Calculated properties

We ran r²SCAN+rVV10 on the reaction N-H* + N-SiH2(NHtBu)* → (N)2SiH2* + tBuNH2 (later ligand exchange; following N-H* + SiH2(NHtBu)2 → N-SiH2(NHtBu)* + tBuNH2; the grafted Si is bonded to one NH of the surface) on β-Si3N4(0001) with 6.0 surface NH2 and 6.0 surface NH species per square nanometre (1.50 nm² surface cell) and found that its length of the new Si-N bond in the product is 1.76 Å and its length of the new H-N bond in the product is 1.01 Å.